{"compound": "anatase TiO2", "space_group": "#141", "system": "complex of the O vacancy and H at an interstitial site, defect charge +1, point group C2v", "method": "RPBE at r2SCAN's lattice", "remark": "the H fills the vacancy", "average H–Ti bond length (3 bonds of the defect H, 72-site supercell, single k-point) [Å]": 2.027}